Benchmark for MnWN2 (P63/mmc)

Lattice constant c
- calculated, PBEsol: 10.59 Å
- experiment: 10.897 Å (β, X-ray powder diffraction)

Lattice constant a
- calculated, PBEsol: 2.83 Å
- experiment: 2.922 Å (β, X-ray powder diffraction)